Simulation summary

Within DFT (r2SCAN), Gd4Mn3O12 (space group P-1) is found to have a formation energy per atom of -2.93 eV per atom.